First-principles data

Compound  Symmetry  System  Theory  Result
B5N3PAs  Imm2  +0.75% shear strain between [001] and [100]  r²SCAN  total energy per atom referenced to zero strain 0.363 meV per atom; shearing stress 1.860 GPa
β-N4Si3  -  +2% uniaxial strain along [0001], other dimensions held  r²SCAN  total energy per atom referenced to zero strain 7.111 meV per atom; uniaxial stress (tension positive) 10.77 GPa
CdAs2  I4122  +0.8% uniaxial strain along [001]  PET-OMAD-S (machine-learned potential)  total energy per atom referenced to zero strain 0.252 meV per atom; uniaxial stress (tension positive) 0.400 GPa
AlN  F-43m  -2% uniaxial strain along [110]  CHGNet 0.3.0 (machine-learned potential)  total energy per atom referenced to zero strain 2.697 meV per atom; uniaxial stress (tension positive) -3.800 GPa